Calculated properties

With DFT (r2SCAN), we obtain for Ca2CuGe2 (C2/m) a D(E) averaged from about 0.4 eV below to about 0.4 eV above EF of 0.319 states/eV per atom. With DFT (LDA), we obtain for Cu₃AsSe₄ (#31) a D(E) averaged from about 0.4 eV below to about 0.4 eV above EF of 0.366 states/eV per atom.